DFT results

| Compound | Symmetry | Method | Result |
|---|---|---|---|
| HP3-SiS2 | - | HSE06+BSE | binding energy of the lowest direct exciton 0.280 eV; energy of the lowest bright exciton 4.039 eV; refractive index at 589 nm with excitons 2.497 |
| ordered AlP0.5Sb0.5 | R3m, #160 | HSE06 | calculated smallest direct gap 1.241 eV |